With PBEsol, we obtain for ordered WS$_{0.5}$Se$_{1.5}$ (P3m1, No. 156) a calculated E$_{gap}$ of 0.77 eV. Calculations on TaSi$_{2}$C$_{3}$ (P3m1, No. 156) (-2.4% biaxial strain in the (0001) plane) with rSCAN yield a calculated E$_{gap}$ of 0.00 eV.